First-principles data

We ran HSE12s on Cd6SSe5 (P31m) and found that its calculated band gap is 1.7 eV. When the Ba2Cd (110) surface (I4/mmm) (thickness t = 14.8 Å) is calculated with hybrid DFT (HSE06), the calculated band gap is 0.0 eV. When Ba2Hf3O12Pb2Zr (P-4m2) is calculated with hybrid DFT (HSE06), the calculated band gap is 4.4 eV. We ran DFT (r2SCAN) on a (100)-oriented film of HfMgSc (thickness ≈ 8 Å, Zn substituted for the outermost Mg) and found that its calculated band gap is 0.0 eV. When AlAs2B2Sb (Cm) is calculated with HSE12s (remark: doubtful: it relaxed to a cell whose proportions differ from the given one's by over 8%), the calculated band gap is 0.0 eV. When the MnSb2Sr (101) surface (P4/nmm) (thickness t = 4.1 Å) is calculated with HSEsol (remark: not the ground state), the calculated band gap is 0.0 eV. We ran DFT (r2SCAN) on ZrRh3Ge2 (P63/mmc) and found that its calculated band gap is 0.0 eV. We ran hybrid DFT (HSE06) on the As4BeSn2Zn (100) surface (I-4) (thickness t = 5.7 Å) and found that its calculated band gap is 0.9 eV. We ran DFT (PBEsol) on Cu4Te4Ti (I-42m) and found that its calculated band gap is 0.9 eV. We ran hybrid DFT (HSE06) on a (001)-oriented film of Ag8Au2Zn (around 12 Å in thickness, indices relative to the ordered structure's axes, outermost Ag exchanged for Cu) and found that its calculated band gap is 0.0 eV. When the CrNb (110) surface (Pm-3m) (thickness t = 4.3 Å) is calculated with hybrid DFT (HSE06), the calculated band gap is 0.0 eV. When CaAg2Ge2 (I4/mmm) is calculated with r2SCAN+rVV10, the calculated band gap is 0.0 eV.